Simulation summary

r2SCAN predicts that a monoclinic vanadium sesquioxide(100) slab (space group C2/m, No. 12) (14.9 Å thick) has a WF of 4.90 eV. Experimentally, V2O3 (R-3c) has a work function of 4.9 eV (photoemission spectroscopy).

r2SCAN gives a trigonal Mn₃Rh₂Pt(101̄0) slab (space group P3̄m1, No. 164) (3.7 Å thick) a WF of 4.34 eV.

r2SCAN gives a (010) slab of TiCoAl₄ (thickness: approx. 10 Å, indexing: ordered cell) a WF of 4.26 eV.

r2SCAN gives a tetragonal Mg₃Au₂In(110) slab (space group P4/mmm, No. 123) (9.4 Å thick) (remark: doubtful) a WF of 4.09 eV.

optB86b-vdW predicts that a rhombohedral TiMo₄(0001) slab (space group R3̄m, No. 166) (13.6 Å thick) has a WF of 4.14 eV.

r²SCAN+SOC gives a tetragonal Nb₄VIr₅(110) slab (space group P4/mmm, No. 123) (8.0 Å thick) a WF of 4.54 eV.

HSE06 predicts that an orthorhombic TaCo₅(100) slab (space group Cmmm, No. 65) (5.3 Å thick) has a WF of 4.22 eV.

PBEsol predicts that an orthorhombic lanthanum cobaltite(001) slab (space group Pnma, No. 62) (8.1 Å thick) (remark: doubtful) has a WF of 4.96 eV.